First-principles data

Q: What does r2SCAN meta-GGA give for WAu9Sn2 in P1 (middle dopant–dopant configuration)?
A: The d_min(W–W) is 4.047 Å.

Task: estimate the r2SCAN meta-GGA result for Pd7WAl16 in Fmmm (near configuration).
Answer: d_min(W–W) 3.319 Å